Simulation summary

r2SCAN run on Ti2ZrN (100) in C2/m, slab: large finished: adsorption energy of F by r2SCAN = -3.059 eV
r2SCAN+rVV10 run on Tc2ScPa (211) in Fm-3m finished: surface energy = 2.09 J/m2
r2SCANh run on ordered Ba0.125Sr0.875Cu2SiSe4 in I222 finished: calculated least direct gap = 1.94 eV, density = 4.93 g/cm³, energy above competing phases = 30 meV/atom
r2SCAN+rVV10 run on ZnCu2GeTeS3 in Cm finished: energy of formation = -0.44 eV/atom
r2SCAN+U run on ordered Mg0.125Zn0.875NiO2 in R-3m finished: volume = 9.4 Å³/atom
r2SCAN, against HSE06's band edges run on In4GeSe4 in Pa-3, gallium in an interstitial position (Ga_i) finished: defect's deepest level, from the nearer band edge = 0.72 eV
r2SCAN run on Pd2PrAs2 (116) in I4/mmm finished: surface energy = 0.81 J/m2
r2SCAN+rVV10 run on Sb(TeO3)Cl in Pnma, (100) surface finished: surface energy = 0.31 J/m2
r2SCAN run on Zr5N2 (20-1) in C2/c (remark: on the Zr side of (20−1), with the saddle 0.94 eV below the gas) finished: barrier to splitting gaseous H2O in r2SCAN = 0.00 eV
HSE06 run on TiPbO4 in Cmmm finished: volume = 12.0 Å³/atom
HSE06+D3 run on In2GeS in I-42d finished: calculated band gap = 0.81 eV
r2SCAN+U+rVV10 run on Bi2MgO6 in P42/mnm finished: density = 7.88 g/cm³, energy above competing phases = 3 meV/atom
r2SCAN+rVV10 run on HfZnCl6 in P-31c finished: energy of formation = -1.89 eV/atom
r2SCAN run on Al2W3Si4 (20-1) in C2 finished: surface energy = 2.25 J/m2
r2SCAN run on Tl2SiSe3 in P-1 finished: bulk modulus = 16 GPa
r2SCAN run on DyCd4 in Imma finished: shear modulus = 20 GPa, Young's modulus = 54 GPa
r2SCAN run on cadmium tin phosphide chalcopyrite (110) finished: surface energy = 0.70 J/m2
an independent-particle absorption spectrum (r2SCAN, shifted to HSE06's gap) run on rock-salt strontium oxide, gap: HSE06, wavelength: 589, thickness: 500 finished: calculated height of the onset of absorption above the band gap = 0.09 eV, refractive index at 589 nm = 1.86, birefringence at 589 nm = 0.000; vs experiment: refractive index = 1.87 (average index)
HSE06 run on Sn16PbCd7Be8P32 in P-4 finished: volume = 22.7 Å³/atom
r2SCAN+rVV10 run on Zr3GaN4 in Pm-3m finished: net moment = 0.00 μB/atom
HSE06 run on ordered Mg0.25Cd0.75S in P-43m finished: calculated least direct gap = 2.70 eV, calculated band gap with spin-orbit coupling = 2.68 eV
r2SCAN run on Pb4Bi2Se7 in R-3m, (0001) surface finished: surface energy = 0.04 J/m2
r2SCAN run on Nb7Si8PO32 in Fmm2 finished: calculated band gap = 0.00 eV
r2SCAN run on Mg32Nb15VO72 in P3 finished: density = 4.36 g/cm³, energy above competing phases = 5 meV/atom, cohesive energy = 5.99 eV/atom